Simulation summary

Task: estimate the PBEsol on HSE06 geometries result for a nearest-neighbor Va<sub>N</sub>–Sc<sub>Ga</sub> pair in wurtzite gallium mononitride (charge +2, spin 1/2, about Cs symmetry, nucleus: Ga with 4 N at 1.93 to 2.00 Å, 5.52 Å from the atom with the most spin, mean of 2 alike).
Answer: quadrupole coupling eQVzz/h of ⁶⁹Ga 14.9 MHz and net spin on the atom (in its Voronoi cell) 0.005 electrons